compound	symmetry	functional	directional harmonic mean hole mass ⟨1/mh*⟩⁻¹ [m_e]
K2SnSeTe	P21/m, #11	DFT-LDA	0.341